Simulation summary

[RPBE ΔSCF on r2SCAN+rVV10 geometries] Ir(111) slab with a p(2×2) array of O adatoms in threefold fcc positions (¼ monolayer), surface Ir atom (bonded to 9 Ir, and to O of the adsorbate; 1.2 Å below the adsorbate-free surface's top heavy atom) beside intact adsorbed MoOCl4, surface coverage 0.98 nm⁻² (remark: its lab check passed, but had no case like this; at best metastable, as a reacted form is lower): Ir 4f7/2 BE (vs. E_F, one-point calibration to experiment) = 60.45 eV, Ir 4f7/2 core-level shift with respect to the substrate line = -0.36 eV